compound & case & theory & remark & local moment on the Ni atom (charge 0, in its PAW sphere) [μB] & local moment on the Ni atom (charge -1, in its PAW sphere) [μB] & local moment on the Ni atom (charge -2, in its PAW sphere) [μB] \\
\hline
alpha-quartz germanium oxide & point defect Ni(Ge) & r2SCAN & this charge state isn't settled & 2.07 & 2.00 & 1.68 \\